First-principles data

scalar-relativistic ωB97M-V predicts that a two-atom system of uncharged Ca and Tl in free space (ΔE = E_pair − ΣE_atom, lowest electronic state identified) (remark: not checked against measurements; lacks spin-orbit coupling, which matters here) has an interaction energy (2.8 Å apart) of -0.007 eV.

scalar-relativistic ωB97M-V predicts that a two-atom system of uncharged Co and I in free space (ΔE = E_pair − ΣE_atom, lowest electronic state identified) (remark: not checked against measurements) has an interaction energy (2.2 Å apart) of -2.391 eV.

scalar-relativistic MP2 gives a two-atom system of uncharged Rb and Pd in free space (ΔE = E_pair − ΣE_atom, lowest electronic state identified) (remark: not checked against measurements) an interaction energy (1 Å apart) of 191.4 eV, an interaction energy (1.1 Å apart) of 118.7 eV, an interaction energy (1.2 Å apart) of 74.52 eV, an interaction energy (1.3 Å apart) of 47.01 eV, an interaction energy (1.4 Å apart) of 29.46 eV and an interaction energy (1.5 Å apart) of 18.13 eV.

scalar-relativistic Hartree-Fock gives an isolated pair of neutral Mn and Sn atoms (lowest electronic state found, relative to the separate atoms) (remark: not checked against measurements) an interaction energy (1.3 Å apart) of 51.40 eV, an interaction energy (1.4 Å apart) of 34.77 eV, an interaction energy (1.5 Å apart) of 23.87 eV, an interaction energy (1.6 Å apart) of 16.56 eV, an interaction energy (1.8 Å apart) of 7.792 eV and an interaction energy (2 Å apart) of 3.324 eV.

scalar-relativistic ωB97M-V predicts that a two-atom system of uncharged H and W in free space (ΔE = E_pair − ΣE_atom, lowest electronic state identified) (remark: not checked against measurements; lacks spin-orbit coupling, which matters here) has an interaction energy (1 Å apart) of 7.799 eV, an interaction energy (1.1 Å apart) of 3.688 eV, an interaction energy (1.2 Å apart) of 0.940 eV, an interaction energy (1.3 Å apart) of -0.820 eV and an interaction energy (1.4 Å apart) of -1.909 eV.

scalar-relativistic PBE0 gives a two-atom system of uncharged Ar and Br in free space (ΔE = E_pair − ΣE_atom, lowest electronic state identified) (remark: not checked against measurements) an interaction energy (0.5 Å apart) of 1213.5 eV, an interaction energy (0.6 Å apart) of 681.3 eV, an interaction energy (0.7 Å apart) of 420.2 eV, an interaction energy (0.8 Å apart) of 275.6 eV, an interaction energy (0.9 Å apart) of 185.0 eV and an interaction energy (1 Å apart) of 124.3 eV.

scalar-relativistic LDA gives a two-atom system of uncharged F and Br in free space (ΔE = E_pair − ΣE_atom, lowest electronic state identified) (remark: not checked against measurements) an interaction energy (0.45 Å apart) of 872.6 eV, an interaction energy (0.5 Å apart) of 645.0 eV, an interaction energy (0.6 Å apart) of 372.8 eV, an interaction energy (0.7 Å apart) of 219.7 eV, an interaction energy (0.8 Å apart) of 126.3 eV and an interaction energy (0.9 Å apart) of 70.92 eV.

scalar-relativistic Hartree-Fock predicts that a two-atom system of uncharged Cr and Fe in free space (ΔE = E_pair − ΣE_atom, lowest electronic state identified) (remark: not checked against measurements) has an interaction energy (0.2 Å apart) of 11452.8 eV, an interaction energy (0.25 Å apart) of 6950.3 eV, an interaction energy (0.3 Å apart) of 4447.4 eV, an interaction energy (0.35 Å apart) of 3003.2 eV, an interaction energy (0.4 Å apart) of 2125.3 eV and an interaction energy (0.45 Å apart) of 1542.9 eV.

scalar-relativistic Hartree-Fock gives a two-atom system of uncharged Ti and Xe in free space (ΔE = E_pair − ΣE_atom, lowest electronic state identified) (remark: not checked against measurements) an interaction energy (1.2 Å apart) of 91.76 eV, an interaction energy (1.3 Å apart) of 65.44 eV, an interaction energy (1.4 Å apart) of 46.84 eV, an interaction energy (1.5 Å apart) of 34.06 eV, an interaction energy (1.6 Å apart) of 25.00 eV and an interaction energy (1.8 Å apart) of 13.47 eV.

scalar-relativistic MP2 gives an isolated pair of neutral Nb and Cd atoms (lowest electronic state found, relative to the separate atoms) (remark: not checked against measurements) an interaction energy (1 Å apart) of 216.1 eV, an interaction energy (1.1 Å apart) of 139.6 eV, an interaction energy (1.2 Å apart) of 92.13 eV, an interaction energy (1.3 Å apart) of 61.58 eV, an interaction energy (1.4 Å apart) of 41.43 eV and an interaction energy (1.5 Å apart) of 28.02 eV.

scalar-relativistic PBE0 predicts that a two-atom system of uncharged N and Tc in free space (ΔE = E_pair − ΣE_atom, lowest electronic state identified) (remark: not checked against measurements) has an interaction energy (1 Å apart) of 28.72 eV, an interaction energy (1.1 Å apart) of 12.99 eV, an interaction energy (1.2 Å apart) of 3.979 eV, an interaction energy (1.3 Å apart) of -1.084 eV and an interaction energy (1.4 Å apart) of -3.721 eV.

scalar-relativistic ωB97M-V gives a two-atom system of uncharged Li and Ar in free space (ΔE = E_pair − ΣE_atom, lowest electronic state identified) (remark: not checked against measurements) an interaction energy (0.25 Å apart) of 909.9 eV, an interaction energy (0.3 Å apart) of 632.2 eV, an interaction energy (0.35 Å apart) of 448.8 eV, an interaction energy (0.4 Å apart) of 324.7 eV, an interaction energy (0.45 Å apart) of 239.9 eV and an interaction energy (0.5 Å apart) of 181.2 eV.